DFT results

In experiments on MgF2 (P42/mnm), the band gap is 12.0 eV. MgF2 (I4/m, no. 87) was studied in HSE06 hybrid DFT, where its calculated minimum direct band gap equals 9.57 eV. Cs2Na3TaO5 (C2/c, no. 15) was studied in r2SCAN meta-GGA, where its net magnetic moment μ equals 0.00 μB per atom.